At the DFT-r2SCAN level, MoZnO<sub>4</sub> (space group P-1) shows a conduction-band Fröhlich electron–phonon coupling constant of 5.74 and a ⟨ħω_LO⟩ of 53 meV.
According to r2SCAN + SOC, Sr2Zn2As3 (space group C2/m) (remark: The undoped crystal's own electrons and holes change the coefficient by 10 μV/K or more up to 10¹⁹ per cm³ at 600 K and up to 10¹⁹ at 900 K, and the second set's often at heavier doping and lower temperature too. Those values hang on the gap, and on giving electrons and holes the same relaxation time. r2SCAN usually makes a gap too narrow. HSE06 gives these bands a gap of 0.65 eV) has a Seebeck coefficient S of the undoped material at room temperature along the principal axis of lowest conductivity of -505 μV K⁻¹, a Seebeck coefficient S of the undoped material at 600 K along the principal axis of lowest conductivity of -308 μV K⁻¹ and a Seebeck coefficient S of the undoped material at 900 K along the principal axis of lowest conductivity of -223 μV K⁻¹.
According to DFT-r2SCAN, CuScGe (space group P-62m) has an unscreened plasma frequency of 1.9 eV, an rms Fermi velocity of 0.38 ×10⁶ m/s, a N(E<sub>F</sub>) for both spins of 0.15 per eV per atom, an Eliashberg coupling constant λ of 0.11, a λ<sub>tr</sub> of 0.12 and an energy below which phonons contribute 50% of the transport coupling constant λ<sub>tr</sub> of 20 meV.
At the HSE06 + SOC level, holes in Au<sub>2</sub>Ba<sub>5</sub>O<sub>8</sub> (space group I4/mmm) shows an absolute Seebeck coefficient S(T = 600 K) at doping level N = 1e+18 cm⁻³ of 724 μV K⁻¹, an absolute Seebeck coefficient S(T = 600 K) at doping level N = 1e+19 cm⁻³ of 526 μV K⁻¹, an absolute Seebeck coefficient S(T = 600 K) at doping level N = 1e+20 cm⁻³ of 330 μV K⁻¹ and an absolute Seebeck coefficient S(T = 600 K) at doping level N = 1e+21 cm⁻³ of 152 μV K⁻¹.
At the r2SCAN + SOC level, free carriers (electrons) in Rb<sub>2</sub>Se<sub>3</sub> (space group Cmc2<sub>1</sub>) (remark: The undoped crystal's own electrons and holes change the coefficient by 10 μV/K or more up to 10¹⁸ per cm³ at 900 K, and the second set's often at heavier doping and lower temperature too. Those values hang on the gap, and on giving electrons and holes the same relaxation time. r2SCAN usually makes a gap too narrow. HSE06 gives these bands a gap of 1.55 eV) shows an absolute Seebeck coefficient S(T = 300 K) at doping level N = 1e+18 cm⁻³ of -469 μV K⁻¹, an absolute Seebeck coefficient S(T = 300 K) at doping level N = 1e+19 cm⁻³ of -274 μV K⁻¹, an absolute Seebeck coefficient S(T = 300 K) at doping level N = 1e+20 cm⁻³ of -108 μV K⁻¹ and an absolute Seebeck coefficient S(T = 300 K) at doping level N = 1e+21 cm⁻³ of -20 μV K⁻¹.
At the DFT-r2SCAN level, W<sub>2</sub>ScCuO<sub>8</sub> (space group P-1) (remark: without LO-TO splitting) shows a maximum zone-center phonon frequency (no LO-TO splitting) of 909 cm⁻¹.
At the r2SCAN+U and HSE06 level, βII-FeLi<sub>2</sub>SiO<sub>4</sub> shows a highest polar LO phonon frequency of 1005 cm⁻¹.
At the DFT-r2SCAN level, ZnMoN2 (space group P63mc) shows a single-axis rms displacement u<sub>rms</sub> (Zn, 298 K) of 0.080 angstrom, a single-axis rms displacement u<sub>rms</sub> (Mo, 298 K) of 0.043 angstrom and a single-axis rms displacement u<sub>rms</sub> (N, 298 K) of 0.059 angstrom.
According to DFT-r2SCAN, half-Heusler NiTbSb (at 600 K) has a lattice thermal conductivity (k<sub>L</sub>) of 4.0 W/m·K, a κ<sub>L</sub> (isotopically pure) of 4.1 W/m·K, a lattice thermal conductivity at a crystallite size of 100 nm of 3.3 W/m·K, a phonon thermal diffusivity of 2.1 mm²/s, a volumetric heat capacity at constant volume of 1.94 MJ/(m³ K) and a heat-capacity-weighted mean anharmonic linewidth relative to frequency (%) of 2.5.
At the DFT-r2SCAN level, scheelite-type HfSiO<sub>4</sub> shows a highest phonon frequency ω<sub>max</sub> of 1026 cm⁻¹, a zone-center wavenumber ν<sub>LO</sub> of the highest longitudinal mode of 1026 cm⁻¹, a ⟨ω<sub>ph</sub>⟩ of 476 cm⁻¹, a Debye temp. (from avg. phonon frequency) of 914 K, a widest gap in the phonon density of states of 106 cm⁻¹ and a zero-point vibrational energy of 88.6 meV atom⁻¹.
According to r2SCAN+rVV10, Sn<sub>2</sub>Zn<sub>2</sub>SbAs<sub>3</sub> (space group C2) (at 600 K) has a phonon frequency at 50% of cumulative κ<sub>lat</sub> (grain size 100 nm) of 49 cm⁻¹ and a phonon frequency at 90% of cumulative κ<sub>lat</sub> (grain size 100 nm) of 109 cm⁻¹.
At the DFT-r2SCAN level, BaLiH<sub>3</sub> (space group Pm-3m) shows an atomic volume of 13 Å³ per atom.
According to r2SCAN+rVV10, CaSr<sub>3</sub>Se<sub>4</sub> (space group Cmmm) has a ΔE<sub>f</sub> of -2.4 eV atom⁻¹.
According to HSE06 + SOC, Tl2HgSnTe4 (space group I-42m) has an intrinsic electrical conductivity divided by the relaxation time at room temperature of 0.0012 ×10¹⁸ per Ω m s, an intrinsic electrical conductivity divided by the relaxation time at 600 K of 0.12 ×10¹⁸ per Ω m s and an intrinsic electrical conductivity divided by the relaxation time at 900 K of 0.74 ×10¹⁸ per Ω m s.
As measured, Mg2GeSe4 (Pnma) has a band gap of 2.02 eV (orthorhombic, single crystal). At the DFT-r2SCAN level, olivine-type Mg<sub>2</sub>GeSe<sub>4</sub> shows a calculated energy band gap of 1.9 eV.
According to HSE06 + SOC, electrons in BaCa2V2O8 (space group R-3) (remark: The electrons are so heavy that they may hop rather than move in bands, which the calculation assumes) has an absolute Seebeck coefficient S(T = 300 K) at doping level N = 1e+18 cm⁻³ of -768 μV K⁻¹, an absolute Seebeck coefficient S(T = 300 K) at doping level N = 1e+19 cm⁻³ of -569 μV K⁻¹, an absolute Seebeck coefficient S(T = 300 K) at doping level N = 1e+20 cm⁻³ of -371 μV K⁻¹ and an absolute Seebeck coefficient S(T = 300 K) at doping level N = 1e+21 cm⁻³ of -174 μV K⁻¹.